r2SCAN predicts that polar o-HfO2 with 3.12% of the cations replaced by Ca and 1.56% of the O sites left vacant as compensation (film orientation (001), biaxial strain -1%, alloy model: one Hf31CaO63 SQS, domain state: single, tensor axes: 1 = long axis, 3 = P direction from the fluorite reference) (remark: not checked against measurements) has a second-order elastic constant C44 of 94 GPa, a second-order elastic constant C55 of 92 GPa and a second-order elastic constant C66 of 133 GPa.
r²SCAN+rVV10 gives polar o-HfO2 with 6.25% of the cations replaced by Gd and 1.56% of the O sites left vacant as compensation (film orientation (001), biaxial strain 0%, alloy model: one Hf30Gd2O63 SQS, domain state: single, tensor axes: 1 = long axis, 3 = P direction from the fluorite reference) (remark: not checked against measurements) a second-order elastic constant C44 of 92 GPa, a second-order elastic constant C55 of 86 GPa and a second-order elastic constant C66 of 124 GPa.
LDA gives polar o-Hf0.5Zr0.5O2 with 3.12% of the cations replaced by Be and 1.56% of the O sites left vacant as compensation (film orientation (111), biaxial strain 0%, alloy model: one Zr16Hf15BeO63 SQS, domain state: single, tensor axes: 1 = long axis, 3 = P direction from the fluorite reference) (remark: not checked against measurements) a second-order elastic constant C44 of 85 GPa, a second-order elastic constant C55 of 83 GPa and a second-order elastic constant C66 of 119 GPa.
r²SCAN+rVV10 predicts that polar orthorhombic (Pca21) Hf0.5Zr0.5O2 (film orientation (111), biaxial strain -1%, alloy model: one Hf16Zr16O64 SQS, domain state: single, tensor axes: 1 = long axis, 3 = P direction from the fluorite reference) (remark: not checked against measurements) has a second-order elastic constant C44 of 96 GPa, a second-order elastic constant C55 of 101 GPa and a second-order elastic constant C66 of 140 GPa.
LDA gives polar o-HfO2 with 3.12% of the cations replaced by Sr and 1.56% of the O sites left vacant as compensation (film orientation (111), biaxial strain -1%, alloy model: one Hf31SrO63 SQS, domain state: single, tensor axes: 1 = long axis, 3 = P direction from the fluorite reference) (remark: not checked against measurements) a second-order elastic constant C44 of 94 GPa, a second-order elastic constant C55 of 98 GPa and a second-order elastic constant C66 of 134 GPa.
HSE06 predicts that polar orthorhombic (Pca21) HfO2 with Ni on 6.25% of the cation sites and compensating vacancies on 3.12% of the O sites (stress-free, one quasi-random Hf30Ni2O62 cell, single domain, axis 1 the long one and 3 along the polarization as counted from fluorite) (remark: not checked against measurements) has a second-order elastic constant C44 of 84 GPa, a second-order elastic constant C55 of 78 GPa and a second-order elastic constant C66 of 108 GPa.
r2SCAN predicts that polar o-ZrO2 with 6.25% of the cations replaced by Sr and 3.12% of the O sites left vacant as compensation (zero stress, single Zr30Sr2O62 SQS, single domain, axis 1 ∥ long axis, axis 3 ∥ P (fluorite reference)) (remark: not checked against measurements) has a second-order elastic constant C44 of 80 GPa, a second-order elastic constant C55 of 66 GPa and a second-order elastic constant C66 of 93 GPa.
LDA gives polar orthorhombic (space group No. 29) ZrO2 with Ce on 12.5% of cation sites, the dopants arranged to fill adjacent cation planes normal to c in turn (zero external stress, Zr28Ce4O64 periodic cell, one domain, index 1 for the long axis and 3 for the polar axis, pointing along P relative to fluorite) (remark: not checked against measurements) a second-order elastic constant C44 of 80 GPa, a second-order elastic constant C55 of 77 GPa and a second-order elastic constant C66 of 114 GPa.
PBEsol predicts that polar orthorhombic (Pca21) Hf0.5Zr0.5O2 with Gd on 12.5% of the cation sites and Ta on 12.5% of the cation sites (stress-free, one quasi-random Hf12Zr12Gd4Ta4O64 cell, single domain, axis 1 the long one and 3 along the polarization as counted from fluorite) (remark: not checked against measurements) has a second-order elastic constant C44 of 81 GPa, a second-order elastic constant C55 of 78 GPa and a second-order elastic constant C66 of 117 GPa.
HSE06 gives polar o-ZrO2 with 18.8% of the cations replaced by Yb and 4.69% of the O sites left vacant as compensation (zero stress, single Zr26Yb6O61 SQS, single domain, axis 1 ∥ long axis, axis 3 ∥ P (fluorite reference)) (remark: not checked against measurements; the polar phase is strongly distorted) a second-order elastic constant C44 of 64 GPa, a second-order elastic constant C55 of 59 GPa and a second-order elastic constant C66 of 67 GPa.
LDA gives cation-codoped polar orthorhombic Hf0.5Zr0.5O2 containing Ca (6.25% of cation sites) and W (6.25% of cation sites) (zero stress, single Hf14Zr14Ca2W2O64 SQS, single domain, axis 1 ∥ long axis, axis 3 ∥ P (fluorite reference)) (remark: not checked against measurements) a second-order elastic constant C44 of 85 GPa, a second-order elastic constant C55 of 89 GPa and a second-order elastic constant C66 of 126 GPa.
r2SCAN predicts that polar o-ZrO2 co-doped with cation-site Y (12.5%) and anion-site F (6.25%) (zero stress, single Zr28Y4O60F4 SQS, single domain, axis 1 ∥ long axis, axis 3 ∥ P (fluorite reference)) (remark: not checked against measurements) has a second-order elastic constant C44 of 79 GPa, a second-order elastic constant C55 of 76 GPa and a second-order elastic constant C66 of 107 GPa.
LDA predicts that polar o-ZrO2 co-doped with cation-site La (12.5%) and anion-site F (6.25%) (zero stress, single Zr28La4O60F4 SQS, single domain, axis 1 ∥ long axis, axis 3 ∥ P (fluorite reference)) (remark: not checked against measurements) has a second-order elastic constant C44 of 78 GPa, a second-order elastic constant C55 of 76 GPa and a second-order elastic constant C66 of 98 GPa.
r²SCAN+rVV10 gives Ga,Sc-codoped polar orthorhombic (Pca2_1) Hf0.5Zr0.5O2 with Ga on 6.25% and Sc on 6.25% of the cation sites and compensating vacancies on 3.12% of the O sites (zero stress, single Hf14Zr14Ga2Sc2O62 SQS, single domain, axis 1 ∥ long axis, axis 3 ∥ P (fluorite reference)) (remark: not checked against measurements; a more distorted form of the stress-free polar phase is lower) a second-order elastic constant C44 of 72 GPa, a second-order elastic constant C55 of 63 GPa and a second-order elastic constant C66 of 96 GPa.
r²SCAN+rVV10 gives polar orthorhombic (Pca21) Hf0.5Zr0.5O2 with Y on 12.5% of the cation sites and compensating vacancies on 3.12% of the O sites ((111) film at 0% biaxial strain, one quasi-random Hf14Zr14Y4O62 cell, single domain, axis 1 the long one and 3 along the polarization as counted from fluorite) (remark: not checked against measurements) a second-order elastic constant C44 of 73 GPa, a second-order elastic constant C55 of 63 GPa and a second-order elastic constant C66 of 99 GPa.
r2SCAN gives polar o-Hf0.5Zr0.5O2 with 3.12% of the cations replaced by Zn and 1.56% of the O sites left vacant as compensation (film orientation (111), biaxial strain -2%, alloy model: one Zr16Hf15ZnO63 SQS, domain state: single, tensor axes: 1 = long axis, 3 = P direction from the fluorite reference) (remark: not checked against measurements) a second-order elastic constant C44 of 86 GPa, a second-order elastic constant C55 of 87 GPa and a second-order elastic constant C66 of 124 GPa.
r²SCAN+rVV10 predicts that polar orthorhombic (Pca21) HfO2 with Y on 12.5% of the cation sites and compensating vacancies on 3.12% of the O sites, with the dopants filling adjacent cation planes in turn, normal to the polar phase's c axis (stress-free, Hf28Y4O62 cell, single domain, axis 1 the long one and 3 along the polarization as counted from fluorite) (remark: not checked against measurements; a more distorted form of the stress-free polar phase is lower) has a second-order elastic constant C44 of 86 GPa, a second-order elastic constant C55 of 82 GPa and a second-order elastic constant C66 of 112 GPa.
LDA predicts that polar orthorhombic (Pca21) HfO2 (biaxially strained (-2%) (011) film, monodomain state, direction 1 the long axis and direction 3 the polar axis, with P measured from fluorite) (remark: not checked against measurements) has a second-order elastic constant C44 of 96 GPa, a second-order elastic constant C55 of 110 GPa and a second-order elastic constant C66 of 155 GPa.
LDA predicts that polar o-ZrO2 with 6.25% of the cations replaced by Bi and 1.56% of the O sites left vacant as compensation (zero stress, single Zr30Bi2O63 SQS, single domain, axis 1 ∥ long axis, axis 3 ∥ P (fluorite reference)) (remark: not checked against measurements) has a second-order elastic constant C44 of 82 GPa, a second-order elastic constant C55 of 83 GPa and a second-order elastic constant C66 of 114 GPa.
r²SCAN+rVV10 gives Pca2₁ ZrO2 with 6.25% Si on the cation sites (film orientation (111), biaxial strain -1%, alloy model: one Zr30Si2O64 SQS, domain state: single, tensor axes: 1 = long axis, 3 = P direction from the fluorite reference) (remark: not checked against measurements) a second-order elastic constant C44 of 76 GPa, a second-order elastic constant C55 of 41 GPa and a second-order elastic constant C66 of 92 GPa.
r2SCAN predicts that polar orthorhombic (Pca21) ZrO2 with Ti on 9.38% of the cation sites (stress-free, one quasi-random Zr29Ti3O64 cell, single domain, axis 1 the long one and 3 along the polarization as counted from fluorite) (remark: not checked against measurements) has a second-order elastic constant C44 of 78 GPa, a second-order elastic constant C55 of 61 GPa and a second-order elastic constant C66 of 104 GPa.
PBEsol gives polar o-Hf0.5Zr0.5O2 with 6.25% of the cations replaced by Ga and 1.56% of the O sites left vacant as compensation (film orientation (111), biaxial strain 0%, alloy model: one Hf15Zr15Ga2O63 SQS, domain state: single, tensor axes: 1 = long axis, 3 = P direction from the fluorite reference) (remark: not checked against measurements) a second-order elastic constant C44 of 70 GPa, a second-order elastic constant C55 of 65 GPa and a second-order elastic constant C66 of 103 GPa.
r2SCAN predicts that polar orthorhombic (Pca21) HfO2 with Sc on 6.25% of the cation sites, compensating vacancies on 1.56% of the O sites and uncompensated vacancies on 3.12% of the O sites (stress-free, one quasi-random Hf30Sc2O61 cell, single domain, axis 1 the long one and 3 along the polarization as counted from fluorite) (remark: not checked against measurements) has a second-order elastic constant C44 of 88 GPa, a second-order elastic constant C55 of 83 GPa and a second-order elastic constant C66 of 120 GPa.
PBEsol gives Pca2₁ Hf0.5Zr0.5O2 with 3.12% Si on the cation sites (zero stress, single Zr16Hf15SiO64 SQS, single domain, axis 1 ∥ long axis, axis 3 ∥ P (fluorite reference)) (remark: not checked against measurements) a second-order elastic constant C44 of 84 GPa, a second-order elastic constant C55 of 87 GPa and a second-order elastic constant C66 of 121 GPa.